Calculated properties

We ran DFT-r2SCAN on Zr5Ge4 (P4_12_12) and found that its formation energy from the elements is -0.92 eV/atom. We ran DFT-r2SCAN on Sc3O2N (Immm) and found that its bulk elastic modulus is 197 GPa. When orthorhombic LaInO3 is calculated with DFT-HSE06, the computed direct gap Eg^dir is 4.39 eV. When La5Ge3 (P6_3/mcm) is calculated with r2SCAN, harmonic, the minimum optical phonon frequency at q = 0 (r2SCAN, imaginary given as negative) is -37 1/cm, the highest q = 0 phonon frequency from the analytic part of the r2SCAN dynamical matrix is 153 1/cm, the lowest r2SCAN vibrational frequency among modes that double the unit cell (negative for an imaginary mode) is -34 1/cm, the frequency of the most unstable phonon mode from r2SCAN (negative, or 0 if all modes are stable) is -37 1/cm and the max. phonon freq. (r2SCAN) is 155 1/cm. We ran DFT-r2SCAN on KZnScTe3 (Cmcm) and found that its formation energy from the elements is -1.17 eV/atom. When RbSnP (P6_3mc) is calculated with a model fitted to full electron-phonon transport (PBEsol, on bands fitted to HSE06's, with spin-orbit coupling), the peak directionally averaged thermoelectric power factor for holes, predicted by a model fit to full matrix elements is 9.8 μW/(cm K²). We ran DFT-r2SCAN on Ag2ZnSiTeSe3 (Cm) and found that its G is 17 GPa and its Young's modulus E is 46 GPa. We ran DFT-r2SCAN on Ta2Ni3S8 (Pbam) and found that its aa component of the lattice thermal conductivity tensor at 300 K (BTE with r2SCAN force constants) is 7.09 W/(m K), its κL along b at 300 K (r2SCAN, phonon BTE) is 4.72 W/(m K), its c-axis lattice thermal conductivity at 300 K from the Boltzmann transport equation with r2SCAN is 37.73 W/(m K), its phonon MFP at 50% of cumulative κL at 300 K from the Boltzmann transport equation with r2SCAN is 111.1 nm, its r2SCAN-BTE orientationally averaged lattice thermal conductivity at 300 K in the isotopically pure limit is 17.17 W/(m K) and its τ_4ph⁻¹/τ_tot⁻¹ for heat-carrying modes (r2SCAN-BTE, T = 300 K) is 3.4 %. We ran HSE06 with spin-orbit coupling where it matters, at 300 K on Zn5In2Te8 (I-4m2) and found that its density of states effective mass for electrons mde with the HSE06 hybrid functional is 0.18 m_e. We ran DFT-r2SCAN on the (01-12) surface of KBa2Nb3O9 (P-3m1) and found that its specific surface energy is 1.19 J m-2. When ThNbC2 (Pnma) is calculated with linear response in r2SCAN, the λ is 0.44. When Ba4Zr3O10 (I4/mmm) is calculated with an optimally tuned hybrid (PBE-based), the short-range HFX fraction αSR (tuned) is 24.1 % and the second central moment of the Wannier function used in the tuning procedure is 1.56 Å². We ran r2SCAN+DMFT at 600 K with no U on the anions, paramagnetic, from the conductivity under 0.5 eV on MgIrO4 (Cmmm) (double counting: following, bands: r2scan, kelvin: 600, wavelength: 633) and found that its DMFT plasma frequency from the optical conductivity below 0.5 eV is 1.94 eV. We ran DFT-r2SCAN on Ruddlesden-Popper Sr3Fe2O6 (I4/mmm) and found that its D_calc is 5.18 g/cm3, its E_hull (compound itself excluded from the hull) is -25 meV atom⁻¹ and its atomisation energy per atom is 5.41 eV/atom. We ran r2SCAN+rVV10 on the (001) ScAsS surface (P4/nmm) and found that its specific surface energy is 0.77 J m-2. We ran r2SCAN+rVV10 on AlOF (Pnma) and found that its cell volume per atom is 10.2 A^3/atom.